Calculated properties

[PBE+D3(BJ)] tetragonal FeTe (P4/nmm), 2D slab, layer count 1: maximum atom-resolved spin moment = 1.856 μ_B
[GGA-PBEsol] Mn2P2Se5S, 2D slab (remark: not the ground state): maximum atom-resolved spin moment = 3.929 μ_B
[GGA-PBEsol] NiCoB (Fmmm): maximum atom-resolved spin moment = 0.584 μ_B
[GGA-PBEsol] Cu2CoSnS4 (I-42m), neutral Sn interstitial, 32-atom cell: maximum atom-resolved spin moment = 1.617 μ_B